| compound | symmetry | case | theory | peak thermoelectric power factor (PF) for holes at 600 K with a constant relaxation time of 10 fs [μW/(cm K²)] | p-type PF_max (best axis, 600 K, τ = 10 fs) [μW/(cm K²)] | ratio of the maximum p-type power factor along the best axis to the worst-axis power factor at the same carrier concentration and 600 K |
|---|---|---|---|---|---|---|
| ordered Cd₀.₈Zn₀.₂S | Cmc2₁ | temperature: 600, bands: hse06, doping: 21 | Boltzmann transport at a constant relaxation time (r2SCAN's bands fitted to HSE06's, with spin-orbit coupling) | 28.2 | 34.0 | 2.0 |